Computed values

crystal	space group	method	remark	energy relative to the composition-weighted average of SnGe2 and PbGe2 in their Imma forms [meV per atom]
SnPb3Ge8	Cm	r2SCAN	doubtful	8.521